Calculated properties

Within HSE06, Se_Te in Pd2BiTe3 in No. 164 (1 in 18) is found to have a DOS within ~0.4 eV of EF of 0.396 states/eV per atom.